First-principles data

[DFT-r2SCAN] rhombohedral MgIn₁₀Se₁₀S₆ in R3m: r2SCAN electronic dielectric constant = 7.54